Simulation summary

We ran ωB97M-V//ωB97X-D3(BJ) on the breakup of the free negative ion CCl2I2⁻ into CCl2I⁻ and I fragments (remark: not checked against measurements) and found that its D(0 K) is 1.20 eV. We ran DFT-HSE06 on vanadium at an interstitial site in Si (total spin moment of 4 μB in the +1 charge state and 5 μB in the 0 charge state) (remark: the spin is unsure; this level is far from its measurements) and found that its transition level ε(0/+) measured from the VBM is 0.98 eV and its transition level ε(0/+) measured down from the CBM is 0.16 eV.